Sc-Ir-Cu-Al compound Sc4IrCu2Al in R-3m
functional: DFT-r2SCAN
modulus of elasticity in shear: 47.4 GPa
Young modulus: 124 GPa
transverse contraction ratio: 0.30
density ρ: 6.22 g cm⁻³
bulk modulus: 106 GPa
universal anisotropy: 0.54